Q: What does rev-vdW-DF2 give for adsorbed cyclo-CH$_{2}$CH$_{2}$CH$_{2}$CH$_{2}$CH on the (111) surface of copper?
A: The shortest C-Cu distance (adsorbate C, surface Cu) is 2.05 Å and the longest C–C bond in the adsorbed species is 1.55 Å.